Ga<sub>4</sub>AuAg<sub>2</sub>Sr (#139), +2.4% [001] uniaxial strain by GGA-PBEsol (remark: doubtful) → energy relative to the unstrained cell 1.441 meV/atom
hexagonal close-packed nickel, shear strain of +2.25% between the [0001] and [1-100] directions by SevenNet-l3i5 (machine-learned potential) → energy relative to the unstrained cell 1.131 meV/atom, shear stress 1.483 GPa
HgYCsSe<sub>3</sub> (#63), +1.5% [010] uniaxial strain by PET-OMAD-S+D3(BJ) (machine-learned potential) → energy relative to the unstrained cell 0.602 meV/atom, uniaxial stress, positive in tension 0.469 GPa
Nb4Au (Fmmm), +2.4% uniaxial strain along [001], other dimensions held by PET-OMAD-S (machine-learned potential) → energy relative to the unstrained cell 6.772 meV/atom, uniaxial stress, positive in tension 5.083 GPa
NiCo<sub>2</sub>Ru (#8), +4.5% equibiaxial strain in (010) by PET-OMat-S (machine-learned potential) → energy relative to the unstrained cell 48.78 meV/atom, mean in-plane stress, positive in tension 14.20 GPa
SrWO4 (P2/c), +3% uniaxial strain along [001], other dimensions held by MACE-MPA-0+D3(BJ) (machine-learned potential) → energy relative to the unstrained cell 7.030 meV/atom, uniaxial stress, positive in tension 5.126 GPa
CaMgPH (R-3m), +2% biaxial strain in the (0001) plane by PET-MAD-S 1.6 (machine-learned potential) → energy relative to the unstrained cell 5.473 meV/atom, mean in-plane stress, positive in tension 2.307 GPa
GaNi<sub>9</sub>Sc<sub>2</sub> (#123), +1.2% equibiaxial strain in (001) by MACE-MPA-0 (machine-learned potential) → energy relative to the unstrained cell 2.043 meV/atom, mean in-plane stress, positive in tension 2.168 GPa
V<sub>5</sub>MgO<sub>12</sub> (#5), [100] axis strained by +2%, remaining dimensions unchanged by MACE-MPA-0 (machine-learned potential) → energy relative to the unstrained cell 1.209 meV/atom, uniaxial stress, positive in tension 1.355 GPa
MnCuSrGe<sub>2</sub> (#119), +2% [001] uniaxial strain by GGA-PBEsol → energy relative to the unstrained cell 1.690 meV/atom, uniaxial stress, positive in tension 1.599 GPa
PbPdI<sub>6</sub> (#166), -0.75% equibiaxial strain in (0001) by r²SCAN-L → energy relative to the unstrained cell 0.331 meV/atom, mean in-plane stress, positive in tension -0.125 GPa
GaRuLa<sub>3</sub> (#69), shear strain of +4.5% between the [001] and [100] directions by PET-MAD-S 1.6 (machine-learned potential) → energy relative to the unstrained cell 2.031 meV/atom, shear stress 0.563 GPa
MgCd3S2Se2 (R3m), +3% biaxial strain in the (0001) plane by r²SCAN → energy relative to the unstrained cell 14.47 meV/atom, mean in-plane stress, positive in tension 3.703 GPa
MoWC (#29), -0.8% [001] uniaxial strain by MACE-MPA-0 (machine-learned potential) → energy relative to the unstrained cell 0.805 meV/atom, uniaxial stress, positive in tension -2.575 GPa
GaAlNb<sub>6</sub>C<sub>2</sub> (#38), +3% equibiaxial strain in (010) by PET-OMat-S (machine-learned potential) → energy relative to the unstrained cell 18.64 meV/atom, mean in-plane stress, positive in tension 6.244 GPa
CdAgNaSeS (#156), [1-100] axis strained by +3%, remaining dimensions unchanged by r²SCAN → energy relative to the unstrained cell 4.030 meV/atom, uniaxial stress, positive in tension 2.005 GPa
Co<sub>5</sub>IrSc<sub>6</sub> (#65), [001] axis strained by +4.5%, remaining dimensions unchanged by SevenNet-0 (machine-learned potential) → energy relative to the unstrained cell 16.70 meV/atom, uniaxial stress, positive in tension 7.364 GPa
Ag8Ni (I4/mmm), +3% biaxial strain in the (001) plane by HSE12 → energy relative to the unstrained cell 5.057 meV/atom, mean in-plane stress, positive in tension 1.755 GPa
CuNi<sub>5</sub> (#187), +1.5% equibiaxial strain in (0001) by LDA → energy relative to the unstrained cell 6.540 meV/atom, mean in-plane stress, positive in tension 6.165 GPa
hexagonal-diamond Ge (P63/mmc), +4.5% biaxial strain in the (11-20) plane, other dimensions held by Tersoff (force field) → energy relative to the unstrained cell 49.04 meV/atom, mean in-plane stress, positive in tension 6.959 GPa
AlIn<sub>6</sub>P<sub>5</sub>Sb<sub>2</sub> (#160), -1.2% equibiaxial strain in (0001) by GGA-PBEsol → energy relative to the unstrained cell 3.011 meV/atom, mean in-plane stress, positive in tension -1.475 GPa
delafossite AgInO<sub>2</sub>, shear strain of +2.25% between the [1-100] and [11-20] directions by GGA-PBEsol → energy relative to the unstrained cell 1.197 meV/atom, shear stress 1.104 GPa
LiNbO3-type zinc metastannate (#161), biaxially strained by +1.5% in the (11-20) plane, cell otherwise fixed by rigid-ion Morse (force field) → energy relative to the unstrained cell 6.266 meV/atom, mean in-plane stress, positive in tension 5.849 GPa
ZrTiPd2 (P4/mmm), -1.5% biaxial strain in the (001) plane by SevenNet-0 (machine-learned potential) → energy relative to the unstrained cell 0.978 meV/atom, mean in-plane stress, positive in tension -0.595 GPa
Ge<sub>7</sub>S<sub>2</sub>SeTe<sub>4</sub> (#160), -0.8% equibiaxial strain in (0001) by r²SCAN → energy relative to the unstrained cell 1.020 meV/atom, mean in-plane stress, positive in tension -0.770 GPa
Ba2InP2 (Cmc21), +1.5% biaxial strain in the (001) plane by SevenNet-0 (machine-learned potential) (remark: doubtful: it relaxed to a cell whose proportions differ from the given one's by over 8%) → energy relative to the unstrained cell 2.149 meV/atom, mean in-plane stress, positive in tension 0.650 GPa
Bi<sub>3</sub>NiCo<sub>2</sub>La<sub>9</sub> (#164), -1.2% [1-100] uniaxial strain by r²SCAN → energy relative to the unstrained cell 0.612 meV/atom, uniaxial stress, positive in tension -0.539 GPa
Al<sub>2</sub>Ga<sub>2</sub>Lu (#139), +1% equibiaxial strain in (001) by GGA-PBEsol (remark: doubtful) → energy relative to the unstrained cell 1.307 meV/atom
triclinic Rb2TeSeS4 (#1), uniaxial [001] strain of -2.4% by r²SCAN+D3(BJ)-ATM → energy relative to the unstrained cell 0.973 meV/atom, uniaxial stress, positive in tension -0.423 GPa
ordered Ba<sub>0.5</sub>Ca<sub>0.5</sub>Pb<sub>2</sub> (#62), +4.5% equibiaxial strain in (010) by PET-OMat-S (machine-learned potential) → energy relative to the unstrained cell 20.81 meV/atom, mean in-plane stress, positive in tension 1.932 GPa
Hg<sub>2</sub>Sr<sub>3</sub>P<sub>4</sub> (#12), biaxially strained by +3% in the (010) plane, cell otherwise fixed by r²SCAN → energy relative to the unstrained cell 15.53 meV/atom, mean in-plane stress, positive in tension 3.200 GPa
ZrMnGe (I4/mmm), +2.25% uniaxial strain along [001], other dimensions held by SevenNet-l3i5 (machine-learned potential) → energy relative to the unstrained cell 4.623 meV/atom, uniaxial stress, positive in tension 3.784 GPa